Calculated properties

With optB88-vdW//rev-vdW-DF2, we obtain for Al(CH3CH(CH2)CH3)Cl2 adsorbed on Al/Sc-terminated Al3Sc(111) (remark: the same calculation in rev-vdW-DF2 missed its lab check) an adsorbate binding energy (negative = attractive) of -1.98 eV and a formation energy relative to Al(s), CH<sub>4</sub>(g), HCl(g) and H<sub>2</sub>(g) of -1.84 eV.
With transition-state theory on rev-vdW-DF2//r2SCAN+rVV10, we obtain for the reaction N-H* + Hf(NO3)4 → N-Hf(NO3)3* + HNO3 on β-Si3N4(0001) with 6.0 OH and 6.0 NH per nm² (1.50 nm² cell, gas at 10 Pa) (remark: this method missed its lab check on sticking probabilities; includes a surface proton's move; other bonds change too; the slab has a lower form; with estimated vibrations) a lg(r<sub>net</sub> / s⁻¹) per site, competing pathways excluded, T = 150 °C of -12.2, a lg(r<sub>net</sub> / s⁻¹) per site, competing pathways excluded, T = 250 °C of -9.6, a lg(r<sub>net</sub> / s⁻¹) per site, competing pathways excluded, T = 350 °C of -8.5 and a lg(r<sub>net</sub> / s⁻¹) per site, competing pathways excluded, T = 450 °C of -7.8.